GaAl2P2As (I-4m2) by mBJ (remark: doubtful) -> m_e* 0.39 m_0
B2NP (P-4m2), -1% biaxial strain in the (001) plane by r²SCAN (remark: doubtful) -> m_e* 0.32 m_0
HfSiC2 (R3m), +2.4% biaxial strain in the (0001) plane by SCAN (remark: doubtful) -> m_e* 0.52 m_0
zinc-blende CdTe (F-43m), +2.4% biaxial strain in the (001) plane, other dimensions held by PBE+D3(BJ)+SOC (remark: doubtful: the gap is so narrow that the bands may be inverted) -> m_e* 0.04 m_0 [measured: unstrained CdTe (zincblende, F-43m): electron mass 0.11 m_e (300 K)]